Calculated properties

Formula	System	Functional	Remark	Activation energy from the start of the reaction path [eV]	Transition-state energy relative to the separated reactants [eV]
hydroxylated α-cristobalite SiO₂(101) with 4.9 single silanols per nm²	reaction O-H* + V(NEtMe)4 → O-V(NEtMe)3* + HNEtMe (first ligand exchange), 1.63 nm² slab cell	rev-vdW-DF2//r²SCAN+rVV10	r2SCAN+rVV10 missed its lab check on barriers; a barrierless path may exist; a higher saddle may lie on the way; the saddle covers only a later part of the step	0.13	-1.06